BeHg4Se3TeS in C2 was studied in r²SCAN, where its energy of mixing from BeHg4Se3Te2 and BeHg4Se3S2 in the Imm2 structure equals -1.269 meV/atom.